First-principles data

crystal	case	method	remark	result
amorphous In-Ga-Zn oxide (In:Ga:Zn = 5:1:6)	random O atom, defect-free	r2SCAN with half a core hole	such values missed their lab check; a learned potential made the glass	average centre of mass of the K-edge X-ray absorption spectra of the 5 oxygen atoms bound to 3 In and 1 Zn, taken between 528 and 548 eV with 1 eV broadening on an energy axis calibrated to the measured ZnO peak 538.42 eV; average centre of mass of the K-edge X-ray absorption spectra of the 5 oxygen atoms bound to 1 In and 3 Zn, taken between 528 and 548 eV with 1 eV broadening on an energy axis calibrated to the measured ZnO peak 538.78 eV
low-density a-InGaZnO4 model with ρ = 5.24 g·cm⁻³	O atom (of those within 4 Å) whose 1s level changes most at an O vacancy (charge 0)	r2SCAN with half a core hole	such values missed their lab check; a learned potential made the glass; some sites include a lasting rearrangement of the glass	centre of gravity of the oxygen K-edge absorption spectrum over 528–548 eV, with 1 eV broadening and calibration to the measured peak of ZnO, averaged across 17 sites 538.79 eV; O K-edge XANES centroid energy (min. of 17 sites, range 528–548 eV, broadening 1 eV, calibrated to the expt. ZnO peak) 538.26 eV; center of gravity of the O K-edge absorption spectrum between 528 and 548 eV (broadened by 1 eV, calibrated against the measured peak of ZnO, highest of 17 sites) 539.15 eV; O K-edge NEXAFS centroid variability between sites (1 SD, n = 17) 0.28 eV; average centre of mass of the K-edge X-ray absorption spectra of the 4 oxygen atoms bound to 1 In and 2 Ga, taken between 528 and 548 eV with 1 eV broadening on an energy axis calibrated to the measured ZnO peak 538.90 eV; O K-edge XAS centroid (528–548 eV, 1 eV broadening, calibrated to the measured ZnO peak, averaged over the 3 O sites bonded to 1 In, 1 Ga and 1 Zn) 538.70 eV